Formula; Space group; System; Method; Remark; Surface energy [J/m2]
KTiTe2; P2/c; (010) surface; DFT-r2SCAN; -; 0.27
Cs3AgI2; P-3m1; (01-15) facet; DFT-r2SCAN; -; 0.10
AgInS2; R3m; (10-11) facet; DFT-r2SCAN; -; 0.25
MoAgAsS; Pmn21; (021) facet; r2SCAN+rVV10; -; 1.21
V2OTe2; I4/mmm; (001) facet; r2SCAN+rVV10; -; 0.17
MgB2C2; Pbcn; (100) surface; r2SCAN+rVV10; may be polar; 1.85
MnFe3PdB4; P42mc; (111) surface; DFT-r2SCAN; -; 2.02
Ti4CuO2; Cmcm; (011) facet; DFT-r2SCAN; -; 2.01
AgCuFeAlTe4; Pmm2; (010) facet; r2SCAN+rVV10; -; 0.52
Fe14CoGe; Cmmm; (001) surface; DFT-r2SCAN; -; 2.21
Mn4Co4Ni; P-3m1; (20-23) surface; DFT-r2SCAN; -; 1.90
Ti4Mn3Fe; Im-3m; (310) surface; DFT-r2SCAN; -; 2.00